Simulation summary

(0001) surface of AlN with three fluorine atoms for every four outermost aluminum atoms, surface Al atom (bonded to F and 3 N; 1.7 Å below the adsorbate-free surface's top heavy atom) beside intact adsorbed InMe3, surface coverage 1.00 nm⁻² | r²SCAN+rVV10 (remark: the slab has an unscreened polarization field; partly dissociated, with a bond stretched by over 18%; at best metastable, as a reacted form is lower; a bond of the surface opens) | bond length Al-F: 1.66 Å | shortest bond length Al-N: 1.90 Å | longest bond length Al-N: 1.91 Å